DFT results

Task: estimate the r2SCAN+rVV10 result for Tl₅LaSe₄ (C2/m).
Answer: electrons per atom (filled shells, Se 4p) 4.6 and band centre from the valence band top (filled shells, Se 4p) -1.98 eV

Q: What does r2SCAN give for Cd₄Be₃Si₃O₁₂Te (P-43n)?
A: The bulk modulus is 121 GPa.

Q: What does r2SCAN+U give for U₂Pu₃O₁₀ (C2/m)?
A: The computed least direct gap is 0.13 eV and the computed band gap with spin-orbit coupling is 0.06 eV.

Q: What does r2SCAN give for Ca₄Ag₅Au₂ (P2/m)?
A: The states at Fermi level with spin-orbit coupling is 0.35 per eV per atom.

Task: estimate the r2SCAN result for Ba₈Au₂Zn (P1).
Answer: computed band gap 0.00 eV

Task: estimate the r2SCAN result for γ-Si₃N₄ (Fd-3m).
Answer: electron density of states mass 0.83 m_e, effective density of conduction states at 300 K 1.9e+19 per cm³, distance to the next conduction band 0.00 eV, hole mass 0.88 m_e, hole density of states mass 7.1 m_e and effective density of valence states at 300 K 4.8e+20 per cm³

Task: estimate the r2SCAN result for Ti₃Mn₂Ga₃ (P-62m).
Answer: volume 15.4 Å³ per atom

Task: estimate the r2SCAN+rVV10 shifted to the HSE06 gap result for TlPuSe₂ (P6₃/mmc).
Answer: refractive index at long wavelengths 2.59, electronic permittivity 6.71, refractive index at 589 nm 2.79, birefringence at long wavelengths 0.110, birefringence at 589 nm 0.227 and onset of direct absorption at 1 per μm 2.55 eV

Task: estimate the r2SCAN+rVV10 result for NaPbZnCl₅ (C2/c).
Answer: electrons per atom (filled shells, Pb 6s) 2.0, band centre from the valence band top (filled shells, Pb 6s) -5.95 eV, electrons per atom (filled shells, Pb 6p) 1.2, electrons per atom (filled shells, Zn 3d) 10, band centre from the valence band top (filled shells, Zn 3d) -4.92 eV and electrons per atom (filled shells, Cl 3p) 5.6

Q: What does r2SCAN give for CaRuZn₃ (Cmcm)?
A: The states at the Fermi level is 0.44 per eV per atom.

Task: estimate the r2SCAN shifted to the HSE06 gap result for RbNaGeO₃ (Pna2₁).
Answer: onset of direct absorption at 1 per μm 5.33 eV, computed onset above band gap 0.31 eV, onset of direct absorption at 10 per μm 6.18 eV, direct absorption at 589 nm 0.00 per μm and efficiency of an ideal solar cell 0.5 μm thick by direct absorption 0.0 %

Q: What does r2SCAN give for NiSbTe (P2₁/c)?
A: The states at Fermi level with spin-orbit coupling is 0.56 per eV per atom.